Simulation summary

At the r²SCAN level, triclinic Al$_{2}$N$_{5}$PSi$_{2}$Sr$_{2}$ in No. 1 (remark: without LO-TO splitting) shows a highest zone-center phonon of 967 cm⁻¹.
According to HSE, C49 Si$_{2}$Ti ([001] axis strained uniaxially by +4.5%) (remark: without LO-TO splitting) has a highest zone-center phonon of 438 cm⁻¹.
At the r²SCAN level, monoclinic InO$_{4}$Rb$_{2}$Tl in No. 10 (under biaxial strain of -1% in the (010) plane) (remark: without LO-TO splitting) shows a highest zone-center phonon of 471 cm⁻¹.
According to r²SCAN, InGa2P3 in P3m1 (+0.8% biaxial strain in the (0001) plane) has a lattice constant a of 3.990 Å, a lattice constant c of 9.704 Å, a density of 4.309 g/cm³, a mean distance to the nearest neighbour of 2.391 Å, a shortest distance from Ga to its first shell of neighbours of 2.351 Å and a longest distance from Ga to its first shell of neighbours of 2.420 Å.